PBEsol on HSE06 geometries predicts that a La–F defect pair (La_Zr–F_O) in zircon-type ZrSiO4 (charge +1, spin 1/2, about C1 symmetry, nucleus: O with 1 Si at 1.66 Å and 2 Zr at 2.21 to 2.30 Å, 2.26 Å from the atom with the most spin) (remark: the defect's images may have set the spin's place; the sign means little, as η is near 1) has a ¹⁷O C_Q of 3.47 MHz.
r2SCAN+rVV10//rev-vdW-DF2 predicts that the reaction Ti(CH3)Cl3* → Ti(CH2)Cl3* + H* on Al-terminated Al3Ti(110) precovered with 17.1 H per nm² (1.4 nm² cell) (remark: the same calculation in rev-vdW-DF2 missed its lab check on clean surfaces' barriers; the search may have missed a lower arrangement of the layer; a lower path may have been missed; any barrier to entering the layer is left out) has a transition-state energy relative to the gas-phase reactant of 0.15 eV.
transition-state theory on r2SCAN+rVV10 with RPBE's prefactor predicts that a single In adatom at a close-packed step of fcc Co(100) (remark: this method missed its lab check on barriers; the program warned about an electronic state) has a rate constant k(25 °C) per path for descent of the step by hopping of 1.6e+06 s⁻¹, a rate constant k(100 °C) per path for descent of the step by hopping of 2.7e+07 s⁻¹, a rate constant k(250 °C) per path for descent of the step by hopping of 6.8e+08 s⁻¹ and a rate constant k(400 °C) per path for descent of the step by hopping of 4.1e+09 s⁻¹.
RPBE//rev-vdW-DF2 predicts that Rh(PF3) adsorbed on the Al/Rh-terminated (110) surface of RhAl precovered with Al at 11.9 nm⁻² (1.01 nm² cell) (remark: the same calculation in rev-vdW-DF2 missed its lab check on clean surfaces) has a formation energy w.r.t. Rh(s) + HF(g) + PH3(g) + H2(g) of -3.66 eV and an adsorption energy difference from the bare surface (positive if weaker) of -2.14 eV.
r2SCAN on HSE06 geometries gives Be on Al's site next to Hf on Al's site in wurtzite AlN (P63mc) (charge -1, spin 1/2, about C1 symmetry, nucleus: N with 4 Al at 1.87 to 1.90 Å, 3.5 Å from the atom with the most spin) an e²Qq/h (¹⁴N) of -0.12 MHz and a spin density integrated over the atom's Voronoi cell of 0.040 electrons.
ωB97M-V//ωB97X-D3(BJ) predicts that the gas-phase Cl-loss channel HfCl2(NH3)⁻ → HfCl(NH3)⁻ + Cl (parent anion made up of loosely bound fragments) (remark: not checked against measurements; a ground state's spin is unsure) has a ΔE of dissociation at 0 K of 5.54 eV.
rev-vdW-DF2 predicts that an adlayer of dmap on Al-terminated Ni2Al3(10-11) (1.21 nm² cell, dmap: 1-dimethylamino-2-propoxide) has a work function of the adsorbate-covered surface at 4.1 per nm² of 2.89 eV, a q_Bader per adsorbate (average, 4.1 nm⁻²) of -0.94 e, a work function of the adsorbate-covered surface at 5.0 per nm² of 2.79 eV and a q_Bader per adsorbate (average, 5.0 nm⁻²) of -0.94 e.
r2SCAN+rVV10//rev-vdW-DF2 gives the step in which adsorbed CCH2CHCC and adsorbed O react to give adsorbed CCHCHCC and adsorbed OH on Ir(100) (remark: the same calculation in rev-vdW-DF2 missed its lab check) a ΔE‡ from the separately adsorbed reactants of 1.38 eV.